Simulation summary

## Si(100)-(2×1), with one OH and one H on each dimer, and every OH on the same side of the row, after replacing 3.4 OH per nm² by F, 1.18 nm² cell
RPBE//r2SCAN+rVV10 results
remark: r2SCAN+rVV10 missed its lab check on level shifts
shift of the vacuum level from the unmodified surface, relative to the potential deep in the slab: 1.02 eV

## rearranged model of NH2- and NH-bearing amorphous Si3N4 with HF adsorbed at an areal density of 0.9 nm⁻², 1.16 nm² cell
rev-vdW-DF2//r2SCAN+rVV10 results
remark: a rebuilt layer, which a real surface needn't reach; one patch of a glass that a learned potential made
shift of the vacuum level from the unmodified surface, relative to the potential deep in the slab: -0.18 eV

## diamond(100) slab with F surface coverage of 19.8 atoms per square nanometre, built from the bare (2×1) surface with symmetric dimers, 1.01 nm² cell
HSE06//r2SCAN+rVV10 results
remark: a rebuilt layer, which a real surface needn't reach; r2SCAN+rVV10 missed its lab check on level shifts; r2SCAN+rVV10's magnetism here may be an artefact; this coverage is unstable against its neighbours, or a lower structure was missed
shift of the vacuum level from the unmodified surface, relative to the potential deep in the slab: 1.63 eV

## Si0.5Ge0.5(100), with OH on each dimer's Si and H on its Ge, on alternate sides of the row, after replacing 0.8 OH per nm² by Cl, 1.23 nm² cell
r2SCAN+rVV10 results
remark: one random arrangement of the alloy; this method missed its lab check on level shifts
shift of the vacuum level from the unmodified surface, relative to the potential deep in the slab: 0.54 eV